First-principles data

With MACE-MPA-0 (machine-learned potential), we obtain for Fe3Ir2Ni5 (P3m1) a bulk modulus of 200 GPa.
With LDA, we obtain for V3CuN (Pm-3m) (on the lattice of Co3CuN) a bulk modulus of 468 GPa.
Calculations on Co3AuN (P-4m2) with SevenNet-0 (machine-learned potential) (remark: not the ground state) yield a bulk modulus of 142 GPa.
With SevenNet-0 (machine-learned potential), we obtain for V6MoRu (P4/mmm) a bulk modulus of 231 GPa.
Calculations on scandium aluminate (P2_1/m) with PBEsol yield a bulk modulus of 154 GPa. Experimentally, ScAlO3 (orthorhombic perovskite, Pnma) has a bulk modulus of 232 GPa (298 K).
With PET-OMat-S (machine-learned potential), we obtain for K2ScH5 (P4/mmm) a bulk modulus of 14 GPa.
Calculations on silver antimony telluride (Cmmm) (on the lattice of AuSbTe2) with PET-MAD-S 1.6 (machine-learned potential) yield a bulk modulus of 59 GPa. As measured, unstrained AgSbTe2 (Fm-3m) has a bulk modulus of 45 GPa.
Calculations on Li2SiSeO6 (R3) (on the lattice of Li2SiTeO6) with r2SCAN yield a bulk modulus of 73 GPa.
Calculations on CoTeBr (P2_1/m) with rev-vdW-DF2 yield a bulk modulus of 35 GPa.
With r2SCAN, we obtain for SrCu (Pm-3m) a bulk modulus of 32 GPa.
Calculations on In5AlP3Sb3 (Amm2) with PBEsol yield a bulk modulus of 59 GPa.
Calculations on TaIrCoCu (F-43m) with r2SCAN yield a bulk modulus of 257 GPa.
With CHGNet 0.3.0 (machine-learned potential), we obtain for sodium nitride (Pm-3m) a bulk modulus of 33 GPa.
With GFN1-xTB (tight binding), we obtain for Rh7Ag (Fm-3m) a bulk modulus of 178 GPa.
With HSE06, we obtain for Mg2GaN (R-3m) a bulk modulus of 66 GPa.
With MACE-MPA-0+D3(BJ) (machine-learned potential), we obtain for BaPbHgO2Br2 (Cm) a bulk modulus of 35 GPa.